Task: estimate the MVS result for the (001) surface of TiVO4 (C2/m) (12.3 Å film).
Answer: largest spin moment on one atom 0.969 μB

Task: estimate the DFT-PBEsol result for orthorhombic MnPd5Ni6 (Pmm2, orthorhombic).
Answer: largest spin moment on one atom 3.285 μB